Crystal & Space group & Case & Theory & Energy of substitution [eV] \\
\hline
Ba$_{2}$ZnSb$_{2}$ & C2/c & Hg$_{Zn}$, 1-in-6 replacement & MACE-MPA-0 (machine-learned potential) & 0.36 \\
Mg$_{2}$BeCd$_{2}$Te$_{5}$ & Cm & S$_{Te}$ (site 3 of 5), 1-in-15 replacement & GGA-PBE & -0.84 \\